monoclinic SrEuO2 [P2/m] was studied in r2SCAN, where its net magnetization equals 1.75 μ_B/atom.
rhombohedral AlCr2VO6 [R3] (+1% biaxial strain parallel to (0001)) was studied in PBE (remark: not the ground state), where its net magnetization equals 0.80 μ_B/atom.
monoclinic MnCrZnO4 [C2/c] was studied in r2SCAN, where its net magnetization equals 0.00 μ_B/atom.
Within PBEsol, hexagonal Sn2V [P6422] (+2.4% [0001] uniaxial strain) is found to have a net magnetization of 0.22 μ_B/atom.